First-principles data

| Crystal | Space group | System | Functional | Remark | Result |
|---|---|---|---|---|---|
| monoclinic Ti3S4Te2 | C2/m, monoclinic | - | PBEsol+DMFT | - | largest paramagnetic-state d-shell local moment at long times 0.088 μ_B; largest instantaneous d-shell magnetic moment 1.514 μ_B; ratio of the quasiparticle effective mass to the band mass 1.123 |
| monoclinic Pb2Sn2SeTe3(1 0 0) surface | C2/m, monoclinic | slab thickness = 7.3 Å | DFT-r2SCAN | - | surface formation energy 0.5 J/m² |
| orthorhombic Ge9Si7 | Pmm2, orthorhombic | - | DFT-PBEsol | - | computed largest spacing between adjacent energy levels near the Fermi level 0.281 eV; computed occupied-unoccupied gap 0.281 eV |
| tetragonal FrNa2AsS4(1 0 0) surface | I-42m, tetragonal | slab thickness = 3.6 Å | HISS | - | E_vac − E_CBM 3.0 eV |
| Si2GeSn | Imm2 | Sb substituting for Sn, 1 in 8 | DFT-r2SCAN | - | DOS near E_F (about ±0.4 eV) 0.182 states/eV per atom |
| trigonal BaSn2Te3 | P-3m1, trigonal | - | DFT-PBEsol | - | computed VBM–CBM gap 0.7 eV |
| orthorhombic HfTi5In6(0 0 1) surface | Immm, orthorhombic | slab thickness = 6.3 Å | DFT-PBEsol | - | work function Φ 4.1 eV |
| Sc3RhAl3Si2 | P-62m | (10-10) surface, 22.8 Å film | vdW-DF-cx | - | work function Φ 3.1 eV |
| tetragonal W3Mo(1 0 0) surface | P4/nmm, tetragonal | slab thickness = 6.3 Å | EAM (force field) | - | surface formation energy 2.9 J/m² |
| cubic HfZrZn4 | F-43m, cubic | neutral Zn antisite on the Zr site, 24-atom cell, chemical potentials of the pure elements | mBEEF | doubtful: it includes the strain energy of another functional's geometry | energy of formation 0.5 eV |
| CeRuSn | C2/m | - | DFT-HSE06 | doubtful: it includes the strain energy of another functional's geometry | formation energy per atom -0.9 eV/atom |
| tetragonal SnGe4SiN8 | I-4, tetragonal | neutral vacancy on the Ge sublattice, supercell size: 28 atoms | DD-RSH-CAM | - | computed largest spacing between adjacent energy levels near the Fermi level 2.390 eV; computed occupied-unoccupied gap 2.390 eV; net spin magnetisation per cell 4 μ_B; largest atomic spin magnetic moment 0.625 μ_B |